Pb3Zr2TiO9 in Pm, #6, -2% (001) biaxial strain; optB86b-vdW; calculated minimum direct band gap: 2.756 eV
ordered Ge0.25Si0.75 in R3m, #160, (0001) plane strained biaxially by +2%, remaining dimensions unchanged; HSE03; calculated minimum direct band gap: 1.221 eV
ordered Ge0.5Si0.5O2 in Cmmm, #65, +0.75% (001) biaxial strain; GW (G₀W₀@PBE); calculated minimum direct band gap: 4.824 eV
Ba2ZrTiO6 in Fm-3m, #225, pressurized to 5 GPa; DFT (r2SCAN); calculated minimum direct band gap: 2.941 eV